Simulation summary

Na2CoFeF6 (C2/m) / DFT-PBE / average volume per atom: 12.1 Å³ per atom